First-principles data

Within r²SCAN+rVV10, Cu2InAlTe4 (I-4) (+2.4% uniaxial strain along [110]) is found to have a direction-averaged hole mass m_h (harmonic mean) of 0.217 mₑ.

ordered Hf0.25Ti0.75O2 (Cmmm) (+1.5% biaxial strain in the (100) plane) was studied in optB88-vdW, where its direction-averaged hole mass m_h (harmonic mean) equals 2.425 mₑ.